{"compound": "tantalum tungsten oxide TaWO₄", "space_group": "Cmmm, orthorhombic", "method": "DFT-PBE", "N(E) within ~0.2 eV of E_F [states/eV per atom]": 0.508}